DFT results

H at the Σ3 (111)[1-10] symmetric tilt grain boundary in fcc Rh, one solute atom per 0.75 nm² by r²SCAN (remark: this method missed its lab check) -> solute trapping energy at the most stable trap site relative to an interstitial site in bulk Rh, negative if trapped 0.00 eV
InGaZnO4 quenched into the amorphous state at 3 K ps⁻¹, In atom (bonded to 6 O; 3.90 Å from the defect) (the lower in coupling of 2 such) at an O vacancy holding one H (charge -1; as H on metal; the missing O was bonded to 1 In, 1 Ga and 1 Zn; nearest metals In at 1.7 Å, Ga at 1.8 Å, Zn at 2.1 Å, Zn at 2.8 Å and Ga at 3.1 Å) by r²SCAN (remark: such values missed their lab check, which had only other elements; a learned potential made the glass; metals trap two of the electrons, and in HSE06 such forms are almost never as stable as charge +1) -> ¹¹⁵In C_Q 153 MHz, EFG asymmetry parameter η 0.78
gas-phase reaction AuCl(NMe3) → AuCl + NMe3 by ωB97M-V//PBE0-D3(BJ) (remark: this method missed its lab check) -> BDE at 298 K 194.8 kJ mol⁻¹, Δ_rG (298 K, 1 bar) 147 kJ mol⁻¹, Δ_rG (500 K, 1 bar) 113 kJ mol⁻¹, Δ_rG (700 K, 1 bar) 80 kJ mol⁻¹
diamond cubic Si (Fd-3m), lattice vacancy, lowest formation energy configuration for each q by HSE -> variation in defect formation energy with Fermi level at the top of the valence band, charge state +1, isotropic volume change of +1.5% 63 meV
an isolated pair of neutral Y and I atoms, lowest electronic state found, relative to the separate atoms by scalar-relativistic PBE0 (remark: not checked against measurements) -> energy relative to the separated atoms at R = 0.35 Å 8154.6 eV, energy relative to the separated atoms at R = 0.4 Å 5592.6 eV, energy relative to the separated atoms at R = 0.45 Å 3995.5 eV, energy relative to the separated atoms at R = 0.5 Å 2965.5 eV, energy relative to the separated atoms at R = 0.6 Å 1723.7 eV, energy relative to the separated atoms at R = 0.7 Å 1020.6 eV
gas-phase dissociative electron attachment e⁻ + P(NMe2)3 → P(NMe2)2 + NMe2⁻ by B2GP-PLYP-D3(BJ)//ωB97X-D3(BJ) (remark: not checked against measurements) -> thermochemical reaction threshold ΔE(0 K) 2.45 eV
surface reaction HCOOH(ads) + F(ads) → HCOO(ads) + HF(ads) on Ru(0001) by rev-vdW-DF2 -> r(O···H) of the scissile bond in the transition structure 1.18 Å, forming H-F bond distance at the TS 1.18 Å, magnitude of the TS imaginary frequency with the slab atoms held fixed 139 cm⁻¹, net Bader charge on the adsorbate in the activated complex -0.68 e, zero-point energy correction to the forward activation energy -0.06 eV
the reaction H2O* + Br* → HBr* + OH* on Mo(110) precovered with 6.2 Br per nm², 1.12 nm² cell by harmonic transition-state theory on optB88-vdW//rev-vdW-DF2 (remark: the same calculation in rev-vdW-DF2 missed its lab check on clean surfaces' barriers; the barrier may be too high, as the path starts above the reactants' lowest state; the saddle is mainly another motion than the bond's breaking) -> log10 of the forward rate coefficient in s⁻¹ per surface site at 200 °C, for unit coverages of the reactants -5.2, log10 of the forward rate coefficient in s⁻¹ per surface site at 300 °C, for unit coverages of the reactants -2.3, log10 of the forward rate coefficient in s⁻¹ per surface site at 400 °C, for unit coverages of the reactants -0.3, log10 k_b (s⁻¹ per site, unit coverages) at 300 °C 5.9
aqueous-phase scission of the Si-O linkage by HF with H3O⁺ in the Si(OSiH3)(CH3)2-OSiH3 cluster representing a low-κ organosilicate dielectric, 3 more waters included explicitly, 1 mol dm⁻³ etchant with its components already associated, proceeds directly with no adduct by ωB97M-V/SMD//B3LYP-D4 (remark: this method missed its lab check) -> free energy of activation ΔG_act (25 °C, max. rise from reactants or any prior minimum) 77.9 kJ mol⁻¹, log10 of the Eyring rate constant per bond (s⁻¹) at 25 °C and 1 M preassociated etchant -0.9
Sr-doped polar orthorhombic HfO2 (Pca2₁) with Sr on 3.12% of cation sites and charge-compensating vacancies on 1.56% of O sites, (111) layer under equibiaxial strain of +2%, one Hf31SrO63 special quasi-random cell, domain-wall-free switching with interchange of spacer and polar sublayers by DFT-LDA (remark: the same calculation in r2SCAN+rVV10 missed its lab check; another path to the same state is lower; real films switch at far lower fields) -> intrinsic coercive field from the maximum slope of the switching path, forward 12.4 MV/cm, intrinsic coercive field from the maximum slope of the switching path, backward 12.4 MV/cm
non-crystalline SiO2 with 4.1 surface OH groups per square nanometer, TiI4 adsorbed, 1.45 nm² surface unit cell by ωB97M-V//r2SCAN+rVV10 (remark: not checked against measurements; one patch of a glass that a learned potential made; the slab has a lower form) -> molecular E_ads, negative for exothermic adsorption -0.90 eV
amorphous indium zinc oxide with an atomic In:Zn ratio of 1:5, Zn atom (neighbours O at 1.88 and 1.89 Å; nearest metal Zn at 2.48 Å; 2.3 Å from the defect) with the most spin in its sphere at an O vacancy (charge +1; the missing O was bonded to 1 In and 3 Zn; nearest metals Zn at 1.7 Å, Zn at 2.3 Å, Zn at 2.4 Å, In at 2.6 Å and Zn at 3.3 Å) by LAK on r2SCAN geometries (remark: not checked against measurements; a learned potential made the glass; the isotropic part lacks core polarization; this form is never the stable one in HSE06) -> isotropic value of the ⁶⁷Zn hyperfine A tensor 337 MHz, principal ⁶⁷Zn HFCC (smallest in magnitude) 325 MHz, ⁶⁷Zn hyperfine principal value (intermediate in magnitude) 329 MHz, largest-magnitude principal component of the zinc-67 hyperfine interaction 357 MHz
rutile TiO2 supercell (8 formula units) with 1 Y substituting for Ti and 1 Cl for O, most stable of the configurations tested, unstressed, monoclinic Cm, axes as in ideal rutile with a ≤ b by GGA-PBEsol (remark: not checked against measurements; undoped rutile TiO2 comes out much too soft; includes local shifts around the defects) -> mean polar displacement Δ_Ti along a 0.097 Å, b component of the average Ti polar displacement 0.094 Å, mean polar off-centring of titanium along the c axis 0.000 Å
the gas-phase dissociative ionization e⁻ + GeMeI2 → GeI2 + CH3⁺ + 2 e⁻ by r2SCAN-D4//ωB97X-D3(BJ) (remark: not checked against measurements) -> thermochemical reaction threshold ΔE(0 K) 11.53 eV
gas-phase reaction SbH2Me → SbH + CH4 by PBE0-D3(BJ) (remark: not checked against measurements) -> ΔrH(298 K) 63.0 kJ mol⁻¹, reaction entropy at 298 K and 1 bar 114 J/(mol K)
the Σ13 (31-40) twin boundary in WC-type MoP by r2SCAN + Landauer transport (remark: this method missed its lab check on pure metals' clean boundaries; may not be converged) -> RA product 3.65 fΩ m², average electron reflection coefficient 68.6 %, area-normalized Landauer conductance 0.1882 ×10¹⁵ S/m²
bare cubic TaN(100), distorted, surface Ta atom (bonded to H and 4 N, and to Si of the adsorbate; 0.6 Å below the adsorbate-free surface's top heavy atom) beside reacted SiH3(NiPr2) (split into C6H16NSi (on N and Ta) and H (on Ta)), coverage 0.65 per nm² by PBEsol ΔSCF on r2SCAN+rVV10 geometries (remark: its lab check passed, but had no case like this; the thin slab distorts; the surface is metastable, as it has a lower form; the slab is probably too thin, so it may be 0.4 eV off; its calibration, in a metal, may not carry over; other products may be lower) -> binding energy of the Ta 4f7/2 photoemission line (zero at the Fermi level, calibrated using one measured line) 23.05 eV
H-atom loss on electron ionization of gaseous PH2(SH) (products: PH(SH)⁺ + H + 2 e⁻) by ωB97M-V//ωB97X-D3(BJ) (remark: not checked against measurements) -> thermochemical reaction threshold ΔE(0 K) 11.25 eV
Ge-doped polar orthorhombic ZrO2 (Pca2₁) with Ge on 6.25% of cation sites, Zr30Ge2O64 SQS (one configuration), (111) film, in-plane strain -2% biaxial, single domain, long axis labelled 1, polarization axis labelled 3 with its sense taken from the fluorite parent by r²SCAN (remark: not checked against measurements) -> elastic stiffness coefficient c44 (Voigt notation) 75 GPa, elastic stiffness coefficient c55 (Voigt notation) 41 GPa, elastic stiffness coefficient c66 (Voigt notation) 93 GPa
the gas-phase dissociation CHF2CF2CHF2⁻ (in loosely held pieces) → CHF2CF2 + CHF2⁻, parent molecule: 1,1,2,2,3,3-hexafluoropropane by ωB97M-V//ωB97X-D3(BJ) (remark: not checked against measurements; the ion is at best metastable) -> fragmentation energy at 0 K 3.15 eV
gas-phase dissociation IrCp(C2H4)(CO) → IrCp(C2H4) + CO by r2SCAN-D4//ωB97X-D3(BJ) (remark: not checked against measurements) -> bond dissociation energy D_0 2.95 eV
otherwise H-covered 4H-SiC(000-1) with bilayer steps, reaction H2O(g) → OH* + H* (dissociative adsorption) at two neighbouring atoms of a step's edge (bare Si and bare Si), 2.62 nm² cell by RPBE//r2SCAN+rVV10 (remark: not checked against measurements; a structure isn't fully relaxed; its electronic state is in doubt) -> energy of the product relative to the separated reactants -3.36 eV
the gas-phase reaction Al(CH3CH(CH2)CH3)2(acac) → Al(CH3CH(CH2)CH3)2 + acac, acac: acetylacetonate by r2SCAN+rVV10//PBE0-D3(BJ) (remark: not checked against measurements) -> heat of reaction, ΔH, at 298 K 567.3 kJ mol⁻¹
gas-phase reaction Mg(NMe2)2 → MgH(NMe2) + MeN=CH2 by ωB97M-V//PBE0-D3(BJ) (remark: not checked against measurements) -> ΔrH(298 K) 127.6 kJ mol⁻¹, Δ_rG (298 K, 1 bar) 78 kJ mol⁻¹, Δ_rG (500 K, 1 bar) 41 kJ mol⁻¹, Δ_rG (700 K, 1 bar) 5 kJ mol⁻¹